Computed values

| Formula | Symmetry | System | Method | Shortest Ag-Ag distance (among the unstrained crystal's neighbours, at the highest stress) [Å] | Longest Ag-Ag distance (among the unstrained crystal's neighbours, at the highest stress) [Å] | Shortest Ag-Sn distance (among the unstrained crystal's neighbours, at the highest stress) [Å] | Longest Ag-Sn distance (among the unstrained crystal's neighbours, at the highest stress) [Å] |
|---|---|---|---|---|---|---|---|
| Ag3Sn | Pmmn | Strukturbericht D0_a, b < c < a setting, stretched along [100] under uniaxial stress | DFT (r2SCAN) | 2.93 | 3.30 | 2.93 | 3.30 |